HSE06+D3 gives NbI₃Br (C2/m, monoclinic) a crystal density of 5.130 g/cm³, an average distance from each atom to its closest neighbor of 2.677 angstrom, a length of lattice vector a of 13.35 angstrom, a b-axis length of 7.528 angstrom, a c of 9.444 angstrom and a β (conventional cell) of 131.0 °.